Simulation summary

Calculations on Sr2CdWO6 (strontium cadmium tungsten oxide) (space group P21/c, monoclinic) with r²SCAN+U yield a net magnetic moment μ of 0.0 μB/atom.
With r²SCAN, we obtain for BiIrSe (space group P2<sub>1</sub>3) a net magnetic moment μ of 0.0 μB/atom.
Calculations on Ca<sub>8</sub>Mn<sub>8</sub>HfSi<sub>7</sub>O<sub>32</sub> (space group Cm) with HSE06 yield a net magnetic moment μ of 0.0 μB/atom.
With r²SCAN, we obtain for RuTaO<sub>4</sub> (space group C2/m) (remark: the magnetic order is undecided) a net magnetic moment μ of 0.0 μB/atom.
With r²SCAN, we obtain for AuGaO<sub>2</sub> (space group P6<sub>3</sub>/mmc) a net magnetic moment μ of 0.0 μB/atom.
With r²SCAN+D4, we obtain for ZrP<sub>2</sub>O<sub>6</sub>F<sub>2</sub> (space group P-3m1) a net magnetic moment μ of 0.0 μB/atom.
Calculations on 4H-SiC (space group P63mc) with r²SCAN+rVV10 yield a net magnetic moment μ of 0.0 μB/atom.
With r²SCAN, we obtain for YPdAg<sub>2</sub> (space group I4/mmm) a net magnetic moment μ of 0.0 μB/atom.
With r²SCAN, we obtain for Na2Zn(PO4)(OH) (space group P21/c) a net magnetic moment μ of 0.0 μB/atom.
Calculations on CrB-type TiB with r²SCAN yield a net magnetic moment μ of 0.0 μB/atom.
With HSE06, we obtain for MgCd3S4 (space group P-43m) a net magnetic moment μ of 0.0 μB/atom.
With r²SCAN, we obtain for Sc<sub>10</sub>In<sub>3</sub>Te<sub>3</sub> (space group P-62m) a net magnetic moment μ of 0.0 μB/atom.
Calculations on Lu4Hf3O12 (space group P-1) with r²SCAN+rVV10 yield a net magnetic moment μ of 0.0 μB/atom.
Calculations on BiNiO4 (space group I41md) with r²SCAN+U+rVV10 yield a net magnetic moment μ of 0.2 μB/atom.
With r²SCAN, we obtain for TiCo<sub>4</sub>Ge<sub>3</sub> (space group P4/mmm) a net magnetic moment μ of 0.5 μB/atom.
With HSEsol, we obtain for layered perovskite Ca<sub>3</sub>Ti<sub>2</sub>O<sub>7</sub> a net magnetic moment μ of 0.0 μB/atom.